Computed values

Compound  Space group  Theory  Volume [Å³ per atom]
Al₃In₃P₂N₃Sb  Pmm2  PBEsol  18.2